- Fe5CoGa2 (space group Pbam): r²SCAN formation energy -0.15 eV/atom
- K2AlGaSe4 (space group C2), C2 order with 33% unlike pairs: r2SCAN-L (remark: doubtful: it includes the strain energy of another functional's geometry) formation energy -1.15 eV/atom